r2SCAN+rVV10 run on the 180° domain wall on (010) in polar orthorhombic (Pca21) HfO2, with the tetragonal pattern kept and the polar layers in register, strained across the polar axis by -3% along a and 0% along b (remark: not checked against measurements) finished: theoretical energy gap (of a single domain, on the supercell's k-mesh) = 4.93 eV, theoretical energy gap (with the walls, on the supercell's k-mesh) = 4.84 eV, VBM shift relative to a single domain = 0.09 eV, ΔE_CBM (vs. single domain) = 0.00 eV